Calculated properties

Formula; Case; Method; Remark; Outward kinetic energy left to the In once it has escaped (estimated after a recoil of 6.812 eV) [eV]; Outward kinetic energy left to the In once it has escaped (estimated after a recoil of 7.267 eV) [eV]; Outward kinetic energy left to the In once it has escaped (estimated after a recoil of 8.609 eV) [eV]
bare InP(110); recoil ejection of In from the surface, kick along the outward normal to the In atom, which has 3 In-P bonds to the surface and lies 0.64 Å below the highest atom, 1.47 nm² cell at 0 K; r2SCAN molecular dynamics; not checked against measurements; 0.18; 0.59; 1.85